Calculated properties

* HfSeH2 (R3m), -2.25% biaxial strain in the (0001) plane, other dimensions held: DFT-HSE06 ⟨dNN⟩ 2.139 Å, shortest Se–neighbor distance in the first coordination shell 2.572 Å, longest center-to-vertex distance in the Se coordination polyhedron 3.139 Å
* AuGaS2 (Cc): DFT-r2SCAN (remark: doubtful: two programs disagree under PBEsol) ⟨dNN⟩ 2.297 Å
* PbSnSSe (R3m), +1.6% [1-100] uniaxial strain, lateral dimensions fixed: DFT-r2SCAN ⟨dNN⟩ 2.866 Å, shortest S–neighbor distance in the first coordination shell 2.822 Å, longest center-to-vertex distance in the S coordination polyhedron 3.209 Å
* CaReF6 (R-3m), constrained to the SrReF6 lattice: DFT-r2SCAN ⟨dNN⟩ 2.027 Å, average nearest-neighbor distance at the 6-coordinate Ca site 2.360 Å
* ordered Mg0.6Zn0.4O (I4/mmm), shear strain of +3.6% between the [001] and [100] directions: DFT-r2SCAN ⟨dNN⟩ 2.099 Å, shortest O–neighbor distance in the first coordination shell 2.081 Å, longest center-to-vertex distance in the O coordination polyhedron 2.156 Å
* wurtzite AlN (P6_3mc), shear strain of +2.25% between the [0001] and [11-20] directions: DFT-r2SCAN ⟨dNN⟩ 1.884 Å, shortest N–neighbor distance in the first coordination shell 1.884 Å, longest center-to-vertex distance in the N coordination polyhedron 1.900 Å
* ZnAlBiTe (R3m), on the lattice of ZnAlSbTe: DFT-r2SCAN ⟨dNN⟩ 2.649 Å, average nearest-neighbor distance at the 4-coordinate Bi site 2.670 Å
* La2InSn (P4/mmm), constrained to the La2InGa lattice: DFT-r2SCAN ⟨dNN⟩ 3.342 Å, average nearest-neighbor distance at the 8-coordinate Sn site 3.336 Å
* ScCdPd4 (F-43m), constrained to the ScCdNi4 lattice: DFT-r2SCAN ⟨dNN⟩ 2.544 Å, average nearest-neighbor distance at the 6-coordinate Pd site 2.408 Å
* W2IrNi (Pmmm), constrained to the W2IrPt lattice: DFT-r2SCAN ⟨dNN⟩ 2.719 Å, average nearest-neighbor distance at the 12-coordinate Ni site 2.768 Å
* BaAg2As2 (I4/mmm), constrained to the BaAg2Si2 lattice: DFT-r2SCAN ⟨dNN⟩ 2.744 Å, average nearest-neighbor distance at the 5-coordinate As site 2.626 Å
* K2MnCl4Br2 (I4/mmm), (001) biaxial strain, ε∥ = +2.4%, ε⊥ = 0: DFT-HSE06 ⟨dNN⟩ 2.617 Å, shortest K–neighbor distance in the first coordination shell 3.619 Å, longest center-to-vertex distance in the K coordination polyhedron 3.637 Å
* Sc3Cu2Al (P4/mmm), on the lattice of Ti3Cu2Al: DFT-r2SCAN ⟨dNN⟩ 2.685 Å, average nearest-neighbor distance at the 12-coordinate Sc site 2.754 Å
* rock-salt InN (Fm-3m), +4.5% shear strain between [110] and [001]: DFT-HSE06 ⟨dNN⟩ 2.320 Å, shortest N–neighbor distance in the first coordination shell 2.320 Å, longest center-to-vertex distance in the N coordination polyhedron 2.320 Å
* AgAlSe2 (I-42d), on the lattice of AgAlS2: DFT-r2SCAN ⟨dNN⟩ 2.351 Å, average nearest-neighbor distance at the 4-coordinate Se site 2.405 Å
* FeO (Cmc2_1), constrained to the MnO lattice: DFT-PBEsol ⟨dNN⟩ 1.959 Å, average nearest-neighbor distance at the 4-coordinate Fe site 1.988 Å
* Rb2HfIBr5 (I4mm), shear strain of +2.25% between the [110] and [001] directions: DFT-r2SCAN ⟨dNN⟩ 2.907 Å, shortest I–neighbor distance in the first coordination shell 2.872 Å, longest center-to-vertex distance in the I coordination polyhedron 2.872 Å
* GaAlP2 (P-4m2), +4.5% shear strain between [100] and [001]: DFT-r2SCAN ⟨dNN⟩ 2.344 Å, shortest Ga–neighbor distance in the first coordination shell 2.345 Å, longest center-to-vertex distance in the Ga coordination polyhedron 2.391 Å
* HgSiN2 (I-42d), constrained to the CdSiN2 lattice: DFT-r2SCAN ⟨dNN⟩ 1.877 Å, average nearest-neighbor distance at the 4-coordinate Hg site 2.317 Å
* NaAgPtBr6 (P312): DFT-HSE06 ⟨dNN⟩ 2.590 Å, cell parameter a 7.017 Å, unit-cell parameter c 6.475 Å, d_avg (Br site to first-shell neighbours) 2.475 Å
* Zr3Ti3Ge2As (P-62m), (0001) biaxial strain, ε∥ = +2%, ε⊥ = 0: DFT-r2SCAN ⟨dNN⟩ 2.725 Å, shortest Ge–neighbor distance in the first coordination shell 2.748 Å, longest center-to-vertex distance in the Ge coordination polyhedron 2.883 Å
* Ca2AuNi2 (Immm), constrained to the Ca2RhNi2 lattice: DFT-r2SCAN ⟨dNN⟩ 2.589 Å, average nearest-neighbor distance at the 4-coordinate Au site 2.507 Å
* BaScAgSe3 (Cmcm), constrained to the BaYAgSe3 lattice: DFT-HSE06 ⟨dNN⟩ 2.759 Å, average nearest-neighbor distance at the 6-coordinate Sc site 2.856 Å
* WTiC (P-3m1), constrained to the WMoC lattice: DFT-r2SCAN ⟨dNN⟩ 2.117 Å, average nearest-neighbor distance at the 3-coordinate Ti site 2.116 Å
* B19 TiPt (Pmma), +2.25% shear strain between [100] and [010]: DFT-r2SCAN ⟨dNN⟩ 2.714 Å, shortest Ti–neighbor distance in the first coordination shell 2.714 Å, longest center-to-vertex distance in the Ti coordination polyhedron 3.001 Å
* GaS (Pnnm): DFT-PBEsol (remark: doubtful) ⟨dNN⟩ 2.327 Å, cell parameter a 4.556 Å, b 9.599 Å, average nearest-neighbor distance at the 4-coordinate Ga site 2.374 Å
* CaScCu2Pb2 (P-3m1), (0001) biaxial strain, ε∥ = +1.5%, ε⊥ = 0: DFT-r2SCAN ⟨dNN⟩ 2.841 Å, shortest Ca–neighbor distance in the first coordination shell 3.332 Å, longest center-to-vertex distance in the Ca coordination polyhedron 3.797 Å
* FeGeO3 (Pmma): r2SCAN+rVV10 ⟨dNN⟩ 1.813 Å, b 3.038 Å, average nearest-neighbor distance at the 4-coordinate Fe site 2.007 Å
* ScCuPb (F-43m), on the lattice of ScAuPb: DFT-r2SCAN ⟨dNN⟩ 2.850 Å, average nearest-neighbor distance at the 8-coordinate Cu site 2.850 Å
* PdAl (Pm-3m), constrained to the PdCu lattice: DFT-r2SCAN ⟨dNN⟩ 2.581 Å, average nearest-neighbor distance at the 8-coordinate Al site 2.581 Å
* RbK2ScCl6 (R-3), +1.5% [11-20] uniaxial strain, lateral dimensions fixed: DFT-r2SCAN ⟨dNN⟩ 2.708 Å, shortest Cl–neighbor distance in the first coordination shell 2.505 Å, longest center-to-vertex distance in the Cl coordination polyhedron 2.508 Å
* GaNbO4 (I-4m2), constrained to the AlNbO4 lattice: DFT-r2SCAN ⟨dNN⟩ 1.939 Å, average nearest-neighbor distance at the 6-coordinate Ga site 1.959 Å